When the Pd_{Zr} defect in monoclinic ZrO2 [P21/c] (total magnetic moment 1 μB for q = -1 and 0 μB for q = -2, metastable configuration at q = -1) is calculated with DFT (r2SCAN), the mass-weighted displacement ΔQ between the charge states (-1/-2) is 5.02 amu^½ Å and the largest displacement of an atom between the charge states (-1/-2) is 0.41 Å.
We ran DD-r²SCAN on the (V_{Ga}–N_{O}) defect complex in beta-Ga2O3 (Ga site with 4 O neighbours at a mean 1.84 Å and O site with 3 Ga neighbours at a mean 1.87 Å, magnetic moment 1 μ_B at q = +1 and 2 μ_B at q = 0, metastable configuration at q = +1) (remark: it has rearranged away from the named sites; the same atoms are lower as another defect; one charge is never the lowest (negative U)) and found that its mass-weighted displacement ΔQ between the charge states (+1/0) is 5.55 amu^½ Å and its largest displacement of an atom between the charge states (+1/0) is 0.83 Å.